First-principles data

Ca6Bi2AsP (P21/c) was studied in r2SCAN+rVV10, where its effective mass of electrons equals 0.26 m_e.